Simulation summary

| formula | symmetry | system | functional | remark | result |
|---|---|---|---|---|---|
| zinc-blende SiGe | - | Pt substitutional on Si, atomically ordered alloy, net magnetization 2 μB/cell (q = 0), 1 μB/cell (q = -1) | DD-r2SCAN | the same atoms are lower as another defect; the spin is unsure; the carrier changes its orbital on the way; from an extrapolated curve; such barriers missed their lab check, and real ones can be far lower | classical hole-capture energy barrier from the crossing of the configuration-coordinate curves, initial charge -1 0.44 eV |
| monoclinic hafnium dioxide | - | Te substitutional on O, 3-fold Hf-coordinated O site, mean distance 2.08 Å, total magnetic moment 0 μB for q = +2 and 1 μB for q = +1 | HISS | it has rearranged away from the named sites; one charge is never the lowest (negative U); the host also self-traps holes; such barriers missed their lab check, and real ones can be far lower | classical hole-capture energy barrier from the crossing of the configuration-coordinate curves, initial charge +1 0.85 eV; Marcus activation energy for hole capture by the defect in charge state +1 0.44 eV |
| α-Al2O3 | R-3c | Rh on Al's site, net spin 1 μB at charge -3 and 0 μB at charge -4 | DD-r2SCAN | one charge is never the lowest (negative U); an unsure charge correction; such barriers missed their lab check, and real ones can be far lower | classical electron trapping barrier from configuration-coordinate potential energy curves, defect charge -3 before capture 0.04 eV; Marcus barrier height for electron trapping at the defect with charge -3 0.03 eV |
| wurtzite GaN | P63mc | As on Ga's site, net spin 0 μB at charge +2 and 1 μB at charge +1 | HISS | one charge is never the lowest (negative U); from an extrapolated curve; such barriers missed their lab check, and real ones can be far lower | classical electron trapping barrier from configuration-coordinate potential energy curves, defect charge +2 before capture 0.16 eV; Marcus barrier height for electron trapping at the defect with charge +2 0.18 eV; Marcus activation energy for hole capture by the defect in charge state +1 0.54 eV |
| indium gallium zinc oxide | P2/m | Pt substitutional on Ga, ordered cations, spin moment of 1 μB in the 0 charge state and 0 μB in the -1 charge state | HISS | such barriers missed their lab check, and real ones can be far lower | classical electron trapping barrier from configuration-coordinate potential energy curves, defect charge 0 before capture 0.01 eV; Marcus barrier height for electron trapping at the defect with charge 0 0.01 eV; Marcus activation energy for hole capture by the defect in charge state -1 0.46 eV |
| beta-trisilicon tetranitride | - | Sb substitutional on N, 3-fold Si-coordinated N site, mean distance 1.74 Å, total magnetic moment 0 μB for q = +4 and 1 μB for q = +3 | r2SCAN | it has rearranged away from the named sites; an unsure charge correction; one charge would lose its carrier to a band; such barriers missed their lab check, and real ones can be far lower | classical hole-capture energy barrier from the crossing of the configuration-coordinate curves, initial charge +3 0.55 eV; Marcus activation energy for hole capture by the defect in charge state +3 0.54 eV |
| α-quartz SiO2 | P3221 | Pd on Si's site, net spin 2 μB at charge 0 and 1 μB at charge -1, in a metastable form at charge 0 | r2SCAN | a lower state was found; such barriers missed their lab check, and real ones can be far lower | classical hole-capture energy barrier from the crossing of the configuration-coordinate curves, initial charge -1 0.73 eV; Marcus activation energy for hole capture by the defect in charge state -1 0.44 eV |
| baddeleyite (zirconium oxide) | - | Re substitutional on Zr, total spin moment of 1 μB in the -2 charge state and 0 μB in the -3 charge state | HISS | one charge is never the lowest (negative U); the spin is unsure; one vibration describes it poorly; such barriers missed their lab check, and real ones can be far lower | classical electron trapping barrier from configuration-coordinate potential energy curves, defect charge -2 before capture 0.34 eV; Marcus barrier height for electron trapping at the defect with charge -2 0.12 eV |